RPBE on r²SCAN geometries gives Ti_Zr in a-Cu₅₀Zr₅₀ (mean across local environments, one per site) (remark: not checked against measurements; a learned potential made the glass; the electronic state varies in some hops; only 1 site gave a value; sites were chosen for an easy hop of the host's atom) a migration energy for exchange with a neighbouring Zr vacancy of 0.46 eV.